Computed values

corundum (Al₂O₃), carbon interstitial defect, charge +1, spin 1/2, about C1 symmetry, nucleus: O with 1 C at 1.37 Å and 3 Al at 1.85 to 2.02 Å, 1.37 Å from the atom with the most spin by DD-PBE0 on HSE06 geometries (remark: this charge is never the stable one) -> Fermi contact hyperfine coupling a_iso of ¹⁷O -6.88 MHz, b(¹⁷O) in A∥ = a + 2b -13.8 MHz, oxygen-17 quadrupole coupling constant (QCC) -5.85 MHz, net spin within the atom's Voronoi cell 0.069 electrons